Calculated properties

formula & space group & case & theory & remark & result \\
\hline
tetragonal TaVCu₆Zn₄ intermetallic & I4/mmm & - & r²SCAN & - & lowest optical-branch frequency at the BZ center (negative for an imaginary mode) 87.74 cm⁻¹ \\
monoclinic CrW₂ intermetallic & C2/m & - & HSE06 & - & near-Fermi-level density of states (DOS, window half-width ≈ 0.2 eV) 0.367 states/eV per atom; shear modulus (VRH average) 166.2 GPa; VRH Young's modulus 423.1 GPa; ν_VRH 0.273; speed of sound (longitudinal, polycrystalline) 5.750 km/s; aggregate shear-wave velocity V_S 3.214 km/s \\
rhombohedral ordered SnSe₀.₈Te₀.₂ & R3̄m & - & PET-MAD-S 1.6 (machine-learned potential) & - & bulk modulus K 47 GPa \\
tetragonal La₂AsTe & P4/mmm & - & PET-OMAD-S (machine-learned potential) & - & elastic constant C44 3.12 GPa; ν_VRH 0.381; speed of sound (longitudinal, polycrystalline) 3.721 km/s; aggregate shear-wave velocity V_S 1.632 km/s; θ_D from elastic constants 175.0 K \\
tetragonal Bi₃O₄I & P4/mmm & - & r²SCAN & - & volumetric mass density 8.793 g/cm^3; mean nearest-neighbour (NN) spacing 2.457 Å; cell parameter a 3.979 Å; c 9.756 Å; mean distance between the iodine site and the 20 closest atoms 3.838 Å \\
rhombohedral francium potassium chloride FrKCl₂ & R3̄m & - & TASK & - & CBM effective mass 0.48 m₀ \\
triclinic BeInAlTeSe₃ & P1 & - & HSE06 & - & computed minimum direct band gap 2.108 eV \\
rhombohedral Sr₃CdC₄N₈ & R3̄m & - & PBEsol & - & bulk modulus K 68 GPa \\
ilmenite-type ZnSiO3 & R-3 & at 2.5 GPa & PBEsol & without LO-TO splitting & top zone-centre optical mode 777 cm⁻¹ \\
hexagonal CaCuAl intermetallic & P6̄2m & - & HSE06 & - & E_f -0.2 eV atom⁻¹ \\
Al5N2P2As & Imm2 & - & r²SCAN & - & mean atomic volume 16 Å³ per atom \\
rhombohedral In₅NAs₃Sb & R3m & under an applied pressure of 2 GPa & r²SCAN & - & mean atomic volume 26 Å³ per atom \\
tetragonal beryllium zinc sulfide BeZn₃S₄ & I4̄2m & - & PET-OMat-S+D3(BJ) (machine-learned potential) & - & bulk modulus K 81 GPa \\
tetragonal FePt₂Cd intermetallic & P4/mmm & - & r²SCAN & - & magnetic moment per atom 1.0 μB per atom \\
monoclinic InAl₃P₂Sb₂ & Cm & - & HSE06 & - & cell parameter a 13.75 Å; unit-cell edge length b 4.190 Å; c 7.258 Å; volumetric mass density 4.040 g/cm^3; mean nearest-neighbour (NN) spacing 2.467 Å; β (conventional cell) 99.77 ° \\
monoclinic Zr₃Ti₆CN₂ & C2/m & - & r²SCAN+D3(BJ)-ATM+SOC & - & E_f -0.9 eV atom⁻¹ \\